1. Pt3Al (P4/mbm), Na substituting for Pt (site 3 of 3), 1 in 24: DFT (r2SCAN) density of electronic states g(E) within roughly 0.4 eV on either side of the Fermi level 0.465 states/eV per atom